First-principles data

| compound | symmetry | method | theoretical energy gap [eV] |
|---|---|---|---|
| IrNi | Cmmm, #65 | LDA | 0.00 |